With evGW@r2SCAN, we obtain for monoclinic Mg3HgZn2S6 (Cm, no. 8) a computed direct gap E_g,dir of 3.655 eV.

With vdW-DF2, we obtain for tetragonal Zr2MnIn (P4/mmm, no. 123) (remark: without LO-TO splitting) a maximum zone-center phonon frequency (no LO-TO splitting) of 198 1/cm.